Simulation summary

the Ni(iPr-dad)2/purge/SiH$_3$N(CH$_3$)$_2$/purge thermal ALD sequence for NiSi$_2$ on NiSi$_2$(111) (Si termination) (doses: 10 Pa for 2 s then 100 Pa for 10 s, with 5 s purges, iPr-dad: 1,4-diisopropyl-1,4-diazabutadiene) was studied in a mean-field microkinetic model on rev-vdW-DF2 (worse than guessing on published processes) (remark: this model missed its lab check; growth from the precursor alone may be false; the model has no sink for the precursor's carbon, so any that stays limits growth; no growth of NiSi2, with solid Si3N4 favoured; that may be false, as this functional puts deposition too far uphill), where its net Ni growth per cycle (100 °C) equals 0.00 atoms/nm² and its net Si growth per cycle (100 °C) equals 0.00 atoms/nm².
thermal ALD of NiSi on Ni/Si-terminated NiSi(111) from Ni(dmap)2, then Si3H8 (doses: 10 Pa for 2 s then 100 Pa for 10 s, with 5 s purges, dmap: 1-dimethylamino-2-propoxide) was studied in a mean-field microkinetic model on r²SCAN+rVV10//rev-vdW-DF2 (worse than guessing on published processes) (remark: this model missed its lab check; the precursor already loosens a ligand as it lands; the model has no sink for the precursor's carbon, so any that stays limits growth; saturation is unsure, as dense layers rebuild the surface; no growth of NiSi, with solid SiO2 favoured; that may be false, as this functional puts deposition too far uphill; not yet steady), where its net Ni growth per cycle (100 °C) equals 0.0054 atoms/nm², its net Si growth per cycle (100 °C) equals 0.011 atoms/nm², its net Ni growth per cycle (400 °C) equals 0.0062 atoms/nm² and its net Si growth per cycle (400 °C) equals 0.012 atoms/nm².
thermal ALD of Ni2Si on Ni-terminated δ-Ni2Si(100) (axes b < a < c) from Ni(tmeda)Cl2, then Si3H8 (doses: 10 Pa for 2 s then 100 Pa for 10 s, with 5 s purges, tmeda: tetramethylethylenediamine) was studied in a mean-field microkinetic model on r²SCAN+rVV10//rev-vdW-DF2 (worse than guessing on published processes) (remark: this model missed its lab check; growth from the precursor alone may be false; the model has no sink for the precursor's carbon, so any that stays limits growth; some by-products' volatility is assumed; the precursor may be bound too weakly, as this method favours another spin; saturation is unsure, as dense layers rebuild the surface; self-limited growth, off the film's composition, with solid C favoured; the amount may depend on the film's assumed reach), where its net Ni growth per cycle (300 °C) equals 29 atoms/nm² and its net Si growth per cycle (300 °C) equals 58 atoms/nm².